First-principles data

Compound	Symmetry	experimental value	Method	Remark	Enthalpy of formation [eV/atom]
TaW2N3	P-6m2	-	PET-MAD-S 1.6 (machine-learned potential)	-	-0.54
TiMoGe	R3m	-	DFT (PBE)	doubtful: it includes the strain energy of another functional's geometry	0.09
ZrVN	P4/nmm	-	DFT (r2SCAN)	-	-1.36
TaNb3C4	Pm-3m	-	PET-OMAD-S (machine-learned potential)	-	-0.64
VNbCN	P3m1	-	DFT (PBE)	-	-0.74
WRu2In	Fm-3m	-	WC	doubtful: it includes the strain energy of another functional's geometry	0.18
Mo3ZrN4	P-6m2	-	DFT (r2SCAN)	-	-0.62
MoTaC2	R3m	-	optB88-vdW	doubtful: it includes the strain energy of another functional's geometry	0.11
AlYO3	P3m1	AlYO3 (perovskite, Pnma): formation enthalpy = -1813.4 kJ/mol (298 K)	DFT (PBE)	-	-2.99
ordered Ti0.5Zr0.5N	P-6m2	-	WC	-	-1.81
W2RhAl5	P4/mmm	-	DFT (PBE)	doubtful: it includes the strain energy of another functional's geometry	-0.11
ZnO	F-43m	ZnO (zincite, P63mc): formation enthalpy = -83.7 kcal/mol (298 K)	DFT (PBEsol)	-	-1.48